formula	space group	case	theory	remark	work function [eV]
MgLuLi2	Fm-3m	(110) surface, 7.5 Å film	WC	-	2.8
NiSi	-	(001)-oriented slab, approx. thickness 8 Å, Pd instead of the outermost Ni	DFT-PBE	-	4.6
cubic BAs	F-43m	(110) surface, 5.1 Å film	RPBE	-	5.4
WVSe3S	-	two-dimensional crystal	DFT-r2SCAN	doubtful	5.4
rhombohedral Nb2WMo2	R-3m, no. 166	(0001) face, t_film = 4.6 Å	DFT-r2SCAN	-	3.5
TaGe2	-	(0001) film, about 11 Å thick, with Si for the outermost Ge	DFT-PBEsol	-	4.4
ThCr2Si2-type LaNi2As2	-	(101) face, t_film = 7.6 Å	DFT-PBEsol	-	4.6
tetragonal KNi2Se2	I4/mmm, no. 139	(100) face, t_film = 7.7 Å	DFT-r2SCAN	-	3.9